DFT results

a-InGaZnO<sub>4</sub> obtained at a quenching rate of 270 K ps⁻¹, O atom (bonded to 1 In, 1 Ga and 2 Zn at 1.84 to 2.17 Å), defect-free, quenched sample 2; DFT-r2SCAN (remark: such values missed their lab check; a learned potential made the glass); ¹⁷O quadrupolar coupling constant C_Q: -2.36 MHz; quadrupole asymmetry parameter η: 0.19
amorphous Ga-Zn-O with Ga:Zn = 1:1, O atom (bonded to 2 Ga and 2 Zn; 3.84 Å from the defect) at interstitial H (charge +1; as a hydroxyl; nearest metals Ga at 2.2 Å, Zn at 2.4 Å, Zn at 2.5 Å, Zn at 2.6 Å and Ga at 2.7 Å); DFT-r2SCAN (remark: such values missed their lab check; a learned potential made the glass); ¹⁷O quadrupolar coupling constant C_Q: 2.20 MHz; quadrupole asymmetry parameter η: 0.61
amorphous In-Ga-Zn oxide (In:Ga:Zn = 2:2:1), O atom (bonded to 3 Ga at 1.91 to 1.97 Å), defect-free, quenched sample 5; HSE06 on r2SCAN geometries (remark: such values missed their lab check; a learned potential made the glass); ¹⁷O quadrupolar coupling constant C_Q: 5.00 MHz
non-crystalline In–Ga–Zn oxide with [In]:[Ga]:[Zn] = 1:3:2, O atom (bonded to 2 Ga and 1 Zn at 1.83 to 1.99 Å) (the lower in coupling of 2 such), defect-free, quenched sample 4; LAK on r2SCAN geometries (remark: such values missed their lab check; a learned potential made the glass); ¹⁷O quadrupolar coupling constant C_Q: 2.73 MHz